Simulation summary

With r2SCAN, we obtain for Mo₂WO₆ in P4₂/mnm, No. 136 a volume of 11.0 Å^3/atom.
With HSEsol, we obtain for PtPd₅ScMg in I2₁2₁2₁, No. 24 a volume of 15.0 Å^3/atom.
With PBEsol, we obtain for CdReMn₂Ge₂ in Cccm, No. 66 a volume of 16.4 Å^3/atom.
Calculations on Ag2Ga3Sn3 in C222 with r2SCAN+SOC yield a volume of 21.3 Å^3/atom.
With r2SCAN, we obtain for AlCuRu₂ in P4/mmm, No. 123 a volume of 12.9 Å^3/atom.
With PET-OMat-S (machine-learned potential), we obtain for Al₃CuMo₂ in P6₃/mmc, No. 194 a volume of 14.3 Å^3/atom.
With PBEsol, we obtain for Sr₄S₃ in R3̄m, No. 166 a volume of 30.4 Å^3/atom.
With MS-B86bl, we obtain for GaAlFeTa₆ in P6̄, No. 174 a volume of 16.4 Å^3/atom.